Compound  Space group  Case  Theory  Remark  Result
intermetallic CuAl  P$\bar{6}$m2  -  DFT (PBEsol)  -  density of states within about 0.2 eV of the Fermi level 0.246 states/eV per atom; mean Fermi velocity 8.245 10⁵ m/s; Drude plasma energy (mean over directions) 6.199 eV; Drude plasma energy (in the basal plane) 6.171 eV; Drude plasma energy (along c) 6.255 eV; resistivity times mean free path, ρλ (mean over directions) 12.94 10⁻¹⁶ Ω m²
B2 GaCo  Pm$\bar{3}$m  -  r2SCAN meta-GGA  -  density of states within about 0.2 eV of the Fermi level 0.527 states/eV per atom; mean Fermi velocity 2.795 10⁵ m/s; shear modulus (Hill average) 83.66 GPa; Young's modulus (Hill average) 220.6 GPa; elastic constant C11 263.3 GPa; elastic constant C12 172.2 GPa
intermetallic Ni$_{3}$Sn  P6$_{3}$/mmc  -  DFT (PBEsol)  doubtful  density of states within about 0.2 eV of the Fermi level 0.598 states/eV per atom
L12 LuPt3  Pm-3m  -  DFT (PBEsol)  -  density of states within about 0.2 eV of the Fermi level 0.693 states/eV per atom; mean Fermi velocity 3.946 10⁵ m/s; shear modulus (Hill average) 95.78 GPa; Young's modulus (Hill average) 249.6 GPa; elastic constant C11 303.5 GPa; elastic constant C12 165.4 GPa
antiperovskite La3InN  Pm-3m  -  DFT (PBE)  -  density of states within about 0.2 eV of the Fermi level 0.526 states/eV per atom
rhombohedral Sb  -  +0.5% strain applied along the [1$\bar{1}$00] axis  DFT (PBEsol)  doubtful  density of states within about 0.2 eV of the Fermi level 0.081 states/eV per atom; Drude plasma energy (mean over directions) 2.473 eV; resistivity times mean free path, ρλ (mean over directions) 75.73 10⁻¹⁶ Ω m²
kotulskite (PdTe)  -  -  DFT (PBEsol)  -  density of states within about 0.2 eV of the Fermi level 0.499 states/eV per atom; mean Fermi velocity 5.886 10⁵ m/s; Drude plasma energy (mean over directions) 5.911 eV; Drude plasma energy (in the basal plane) 5.399 eV; Drude plasma energy (along c) 6.820 eV; resistivity times mean free path, ρλ (mean over directions) 9.372 10⁻¹⁶ Ω m²
TaW3  Cmmm  -  LAK  -  density of states within about 0.2 eV of the Fermi level 0.375 states/eV per atom; mean Fermi velocity 6.935 10⁵ m/s
intermetallic NbTaMo$_{2}$  Fm$\bar{3}$m  with the lattice vectors of NbWMo$_{2}$  RPBE  -  density of states within about 0.2 eV of the Fermi level 0.568 states/eV per atom; mean Fermi velocity 8.258 10⁵ m/s
intermetallic TiMo$_{3}$  Cmmm  -  r2SCAN meta-GGA  -  density of states within about 0.2 eV of the Fermi level 0.838 states/eV per atom; mean Fermi velocity 4.629 10⁵ m/s; shear modulus (Hill average) 96.69 GPa; Young's modulus (Hill average) 253.7 GPa; Drude plasma energy (mean over directions) 6.563 eV; resistivity times mean free path, ρλ (mean over directions) 7.134 10⁻¹⁶ Ω m²
rocksalt ScN  -  -2.4% (001) biaxial strain  DFT (PBEsol)  -  density of states within about 0.2 eV of the Fermi level 0.034 states/eV per atom; energy relative to the unstrained cell 21.14 meV/atom; mean in-plane stress, positive in tension -13.42 GPa
fluorite-type Al$_{2}$Au  -  -1% (001) biaxial strain  AM05  -  density of states within about 0.2 eV of the Fermi level 0.298 states/eV per atom; mean Fermi velocity 10.98 10⁵ m/s; energy relative to the unstrained cell 1.266 meV/atom; mean in-plane stress, positive in tension -1.198 GPa
Hf$_{3}$BPb  Pm$\bar{3}$m  -  LDA (VWN)  -  density of states within about 0.2 eV of the Fermi level 0.559 states/eV per atom
gamma-TiCu  P4/nmm  -  AM05  -  density of states within about 0.2 eV of the Fermi level 0.598 states/eV per atom; mean Fermi velocity 3.960 10⁵ m/s
TaNi2  I4/mmm  +1% uniaxial strain along [110]  DFT (PBEsol)  -  density of states within about 0.2 eV of the Fermi level 0.435 states/eV per atom; mean Fermi velocity 4.196 10⁵ m/s; Drude plasma energy (mean over directions) 4.242 eV; resistivity times mean free path, ρλ (mean over directions) 12.95 10⁻¹⁶ Ω m²; energy relative to the unstrained cell 1.412 meV/atom; uniaxial stress, positive in tension 3.521 GPa
B2 RhAl  Pm-3m  -1% uniaxial strain along [111]  WC  -  density of states within about 0.2 eV of the Fermi level 0.267 states/eV per atom; mean Fermi velocity 5.198 10⁵ m/s; energy relative to the unstrained cell 1.220 meV/atom; uniaxial stress, positive in tension -3.131 GPa